First-principles data

According to PET-MAD-S 1.6 (machine-learned potential), orthorhombic FrPtO2 (Cmcm, #63) has a volume of 25.8 Å³/atom.